Simulation summary

heavily sulfur-doped AlP (F-43m, 1.5×10²¹ dopant atoms/cm³ on 6.25% of the phosphorus sites), neutral dopants in a periodic supercell, undoped r2SCAN lattice parameters, without SOC
functional: r²SCAN
remark: not checked against measurements
ε_F − ε_c: 0.507 eV

β-Si3N4(0001) surface with 6.0 NH2/nm² and 6.0 NH/nm², reaction N-H* + N-B(NH2)2* → (N)2B(NH2)* + NH3 (condensation; following N-H* + BCl3 → N-BCl2* + HCl and then N-BCl2* + NH3 → N-BCl(NH2)* + HCl and then N-BCl(NH2)* + NH3 → N-B(NH2)2* + HCl; the grafted B is bonded to one NH of the surface), periodic cell with a 1.50 nm² cross section
functional: r²SCAN+rVV10
remark: not checked against measurements; includes a rearrangement after desorption
desorption energy E_des of the gaseous product: -0.12 eV

surface reaction CH3CH2OH* → CH2CH2OH* + H* on the (111) face of rhodium at an initial methylcyclopentadienyl (MeCp) coverage of 1.9 nm⁻², simulation cell of 1.57 nm² in the surface plane
functional: r²SCAN+rVV10//rev-vdW-DF2
remark: not checked against measurements; the slab's lower magnetic state isn't used
reaction energy E_rxn, non-interacting separate adsorbates: -0.10 eV

RuCp2 adsorbed on α-quartz SiO2(10-10) with 7.6 vicinal silanols per nm², coverage 0.76 per nm², intact
functional: r²SCAN+rVV10
minimum non-bonding separation of adsorbate Ru from surface H: 2.57 Å
largest Δd(Ru-C) on adsorption: 0.030 Å

amorphous indium-gallium oxide (2:1 In:Ga), In atom (with a share of the trapped electrons; neighbours O at 2.07, 2.19, 2.39, 2.43 and 2.49 Å; nearest metal Ga at 2.71 Å; 2.65 Å from the defect) at interstitial H (charge -1; as a hydroxyl; nearest metals Ga at 2.3 Å, Ga at 2.4 Å, In at 2.6 Å, In at 2.8 Å and Ga at 3.0 Å)
functional: HSE06 ΔSCF on r²SCAN geometries
remark: not checked against measurements; a learned potential made the glass; it may ionize in a larger cell; metals trap two of the electrons, and in HSE06 such forms are almost never as stable as charge +1; includes a lasting rearrangement of the glass; without the cell's charged background, about 0.2 eV higher per unit of positive charge
E_B(In 3d) − ⟨E_B(In 3d, defect-free film)⟩: -0.66 eV

amorphous indium-gallium oxide (1:2 In:Ga), O atom (bonded to 1 In and 2 Ga; 2.67 Å from the defect) at an O vacancy holding two H (charge +2; as one H on metal and a hydroxyl; the missing O was bonded to 2 In and 1 Ga; nearest metals Ga at 1.9 Å, In at 2.3 Å, In at 2.4 Å, In at 3.4 Å and Ga at 3.5 Å)
functional: LAK on r²SCAN geometries
remark: such values missed their lab check; a learned potential made the glass; includes a lasting rearrangement of the glass
NQCC C_Q for ¹⁷O: 5.39 MHz

bare W(110) surface, surface W atom (bonded to 10 W, and to Cl of the adsorbate; level with the adsorbate-free surface's top heavy atom; one of 3 alike) beside intact adsorbed SiCl4, adsorbate coverage of 0.88 per nm²
functional: PBEsol ΔSCF on r²SCAN+rVV10 geometries
remark: its lab check passed, but had no case like this; at best metastable, as a reacted form is lower
W 4f7/2 binding energy (referenced to the Fermi level, calibrated to one measured line): 31.23 eV
binding energy offset of the tungsten 4f7/2 photoemission peak from the substrate's own peak: -0.16 eV

the gas-phase dissociative ionization e⁻ + ScCl2(NEt2) → ScCl(NEt2)⁺ + Cl + 2 e⁻
functional: r²SCAN-D4//ωB97X-D3(BJ)
remark: not checked against measurements
E_th (thermochemical, 0 K): 10.98 eV